First-principles data

Calculations on the gas-phase formation of Pt(C2H5)Cl(CO)2 and Zn(C2H5)Cl from PtCl2(CO)2 and Zn(C2H5)2 via ligand exchange with transition-state theory with Eckart tunneling on ωB97M-V//ωB97X-D3(BJ) (remark: not checked against measurements) yield a log10 of the fraction of collisions leading to reaction at 100 °C (high-pressure limit) of -9.6, a log10 of the fraction of collisions leading to reaction at 200 °C (high-pressure limit) of -9.0, a log10 of the fraction of collisions leading to reaction at 300 °C (high-pressure limit) of -8.5 and a log10 of the fraction of collisions leading to reaction at 400 °C (high-pressure limit) of -8.2.